According to MACE-MPA-0 (machine-learned potential), rhombohedral AlCr3ZnMnSe8 (R3m) has a G_VRH of 26.38 GPa, a VRH Young's modulus of 69.81 GPa, a frequency of the highest optical mode at Γ in the computed cell of 301.5 cm^-1, a ΔE_mix vs. R-3m Mn2Cr3AlSe8 and R-3m Zn2Cr3AlSe8 of 4.519 meV atom⁻¹, a Poisson's ratio νH in the Hill approximation of 0.323 and a longitudinal wave speed cL in a polycrystal of 4.429 km/s.

At the PET-MAD-S 1.6 (machine-learned potential) level, orthorhombic GaAuSc (Pnma) shows a G_VRH of 36.61 GPa, a VRH Young's modulus of 97.73 GPa, a frequency of the highest optical mode at Γ in the computed cell of 243.9 cm^-1, a Poisson's ratio νH in the Hill approximation of 0.335, a longitudinal wave speed cL in a polycrystal of 3.947 km/s and a speed of sound (shear waves, polycrystal) of 1.967 km/s.

According to GGA-PBEsol, cubic InCuCoNb (F-43m) has a G_VRH of 47.10 GPa, a VRH Young's modulus of 130.0 GPa, an elastic tensor component C11 of 212.7 GPa, an elastic tensor component C12 of 164.4 GPa, an elastic tensor component C44 of 73.44 GPa and a Poisson's ratio νH in the Hill approximation of 0.380.

At the GGA-PBEsol level, Rb2K2OBr2 (I4/mmm) shows a G_VRH of 8.38 GPa, a VRH Young's modulus of 21.46 GPa, an elastic tensor component C11 of 36.70 GPa, an elastic tensor component C12 of 7.17 GPa and an elastic tensor component C13 of 7.03 GPa.

According to PET-OMat-S (machine-learned potential), trigonal Mn6Nb4SiGe (P-3m1) has a G_VRH of 79.26 GPa, a VRH Young's modulus of 203.7 GPa, a frequency of the highest optical mode at Γ in the computed cell of 408.7 cm^-1, a ΔE_mix vs. P63/mmc Nb2Mn3Ge and P63/mmc Nb2Mn3Si of 0.514 meV atom⁻¹, a Poisson's ratio νH in the Hill approximation of 0.285 and a longitudinal wave speed cL in a polycrystal of 5.686 km/s.

According to PET-OMat-S (machine-learned potential), HfZrAsP (P-6m2) has a G_VRH of 79.67 GPa, a VRH Young's modulus of 199.2 GPa, an elastic tensor component C11 of 206.0 GPa, an elastic tensor component C12 of 83.10 GPa, an elastic tensor component C13 of 98.99 GPa and an elastic tensor component C33 of 227.2 GPa.

According to GFN1-xTB (tight binding), monoclinic Al3In2P3As2 (Cm) has a G_VRH of 26.19 GPa, a VRH Young's modulus of 69.36 GPa, a Poisson's ratio νH in the Hill approximation of 0.324 and a theoretical Vickers hardness (Hv, empirical model) of 3.955 GPa.

At the HSE12s level, trigonal Hf2YBa3O9 (P-3m1) shows a G_VRH of 82.85 GPa, a VRH Young's modulus of 209.6 GPa, an elastic tensor component C11 of 253.8 GPa, an elastic tensor component C12 of 89.49 GPa, an elastic tensor component C13 of 102.7 GPa and an elastic tensor component C33 of 239.6 GPa.

According to PET-OMAD-S (machine-learned potential), V3Ru3Ga2 (R3m) has a G_VRH of 76.64 GPa, a VRH Young's modulus of 206.3 GPa, an elastic tensor component C11 of 344.2 GPa, an elastic tensor component C12 of 171.1 GPa, an elastic tensor component C13 of 154.7 GPa and an elastic tensor component C33 of 358.5 GPa.

According to PET-OMAD-S+D3(BJ) (machine-learned potential), monoclinic Mg2Cu4SiGeSe7S (Pm) has a G_VRH of 21.05 GPa, a VRH Young's modulus of 57.44 GPa, a frequency of the highest optical mode at Γ in the computed cell of 470.7 cm^-1, a ΔE_mix vs. Amm2 Cu4Mg2SiGeS8 and Amm2 Cu4Mg2SiGeSe8 of -0.747 meV atom⁻¹, a Poisson's ratio νH in the Hill approximation of 0.364 and a longitudinal wave speed cL in a polycrystal of 4.459 km/s.

At the SevenNet-l3i5 (machine-learned potential) level, orthorhombic ordered Sn0.75Si0.25O2 (Immm) shows a G_VRH of 90.26 GPa, a VRH Young's modulus of 232.9 GPa, a Poisson's ratio νH in the Hill approximation of 0.290, a longitudinal wave speed cL in a polycrystal of 7.016 km/s, a speed of sound (shear waves, polycrystal) of 3.813 km/s and a Debye temperature (elastic) of 562.5 K.

According to PET-OMat-S (machine-learned potential), cubic Zn4Ni4Co4Zr3Hf (P-43m) has a G_VRH of 37.38 GPa, a VRH Young's modulus of 103.2 GPa, a frequency of the highest optical mode at Γ in the computed cell of 226.1 cm^-1, a ΔE_mix vs. F-43m ZrCoNiZn and F-43m HfCoNiZn of 0.243 meV atom⁻¹ and a Poisson's ratio νH in the Hill approximation of 0.381.

At the EAM (force field) level, monoclinic Ag2Au3Pt2 (C2/m) shows a G_VRH of 34.96 GPa, a VRH Young's modulus of 97.83 GPa, a Poisson's ratio νH in the Hill approximation of 0.399, a longitudinal wave speed cL in a polycrystal of 3.443 km/s, a speed of sound (shear waves, polycrystal) of 1.410 km/s and a Debye temperature (elastic) of 188.0 K.

According to PET-OMat-S (machine-learned potential), monoclinic Sn3Ge3S4Te2 (Cm) has a G_VRH of 15.29 GPa, a VRH Young's modulus of 37.88 GPa, a frequency of the highest optical mode at Γ in the computed cell of 278.2 cm^-1, a Poisson's ratio νH in the Hill approximation of 0.239, a longitudinal wave speed cL in a polycrystal of 2.975 km/s and a speed of sound (shear waves, polycrystal) of 1.742 km/s.

According to PET-MAD-S 1.6+D3(BJ) (machine-learned potential), La2SeF2Cl2 (R-3m) has a G_VRH of 25.68 GPa, a VRH Young's modulus of 65.48 GPa, an elastic tensor component C11 of 127.1 GPa, an elastic tensor component C12 of 61.87 GPa, an elastic tensor component C13 of 21.11 GPa and an elastic tensor component C33 of 47.25 GPa.

According to Stillinger-Weber (force field), tetragonal ordered Cd0.25Hg0.75Se (I-42m) has a G_VRH of 21.54 GPa, a VRH Young's modulus of 56.79 GPa, an elastic tensor component C11 of 74.08 GPa, an elastic tensor component C12 of 41.19 GPa, an elastic tensor component C13 of 41.02 GPa and an elastic tensor component C33 of 74.23 GPa.

According to GGA-PBEsol, Mg2Hg2TeSe3 (Pm) has a G_VRH of 13.81 GPa, a VRH Young's modulus of 37.57 GPa, a frequency of the highest optical mode at Γ in the computed cell of 286.2 cm^-1, a ΔE_mix vs. Pmn21 MgHgTe2 and Pmn21 MgHgSe2 of 26.37 meV atom⁻¹, a Poisson's ratio νH in the Hill approximation of 0.361 and a longitudinal wave speed cL in a polycrystal of 3.303 km/s.

According to PET-MAD-S 1.6 (machine-learned potential), orthorhombic Al2SrGe2 (Fmmm) (remark: doubtful: it relaxed to a cell whose proportions differ from the given one's by over 8%) has a G_VRH of 19.93 GPa, a VRH Young's modulus of 52.99 GPa, a Poisson's ratio νH in the Hill approximation of 0.330, a longitudinal wave speed cL in a polycrystal of 4.256 km/s, a speed of sound (shear waves, polycrystal) of 2.146 km/s and a Debye temperature (elastic) of 255.6 K.

According to SevenNet-0 (machine-learned potential), tetragonal NiIr4Mo5 (P4/mmm) has a G_VRH of 51.57 GPa, a VRH Young's modulus of 146.0 GPa, an elastic tensor component C11 of 397.4 GPa, an elastic tensor component C12 of 182.9 GPa, an elastic tensor component C13 of 277.1 GPa and an elastic tensor component C33 of 341.0 GPa.

According to GGA-PBEsol, orthorhombic AlIn4P2Sb3 (Imm2) has a G_VRH of 24.91 GPa, a VRH Young's modulus of 64.55 GPa, a Poisson's ratio νH in the Hill approximation of 0.296, a theoretical Vickers hardness (Hv, empirical model) of 3.761 GPa, a longitudinal wave speed cL in a polycrystal of 4.086 km/s and a speed of sound (shear waves, polycrystal) of 2.201 km/s.

According to PET-OMAD-S (machine-learned potential), Cs2GeCl4Br2 (I4/mmm) has a G_VRH of 6.55 GPa, a VRH Young's modulus of 16.39 GPa, an elastic tensor component C11 of 21.63 GPa, an elastic tensor component C12 of 5.54 GPa, an elastic tensor component C13 of 7.46 GPa and an elastic tensor component C33 of 15.20 GPa.

According to PET-OMat-S+D3(BJ) (machine-learned potential), ZrSnS2Se2 (Pmn21) has a G_VRH of 18.12 GPa, a VRH Young's modulus of 46.37 GPa and a Poisson's ratio νH in the Hill approximation of 0.280.

At the MACE-MPA-0 (machine-learned potential) level, cubic ZnIrCrTi (F-43m) shows a G_VRH of 81.52 GPa, a VRH Young's modulus of 215.6 GPa, an elastic tensor component C11 of 268.0 GPa, an elastic tensor component C12 of 169.3 GPa, an elastic tensor component C44 of 114.1 GPa and a Poisson's ratio νH in the Hill approximation of 0.322.

At the GGA-PBEsol level, Rb2ThPbS4 (P2/m) shows a G_VRH of 21.89 GPa, a VRH Young's modulus of 55.51 GPa and a Poisson's ratio νH in the Hill approximation of 0.268.